[DFT-HSE06] MgCdZn5O7 (space group R3m): computed energy band gap = 2.03 eV
[DFT (LDA)] Ti3AuAl2 (space group P4/mmm): DOS within ~0.2 eV of EF = 0.910 states/eV per atom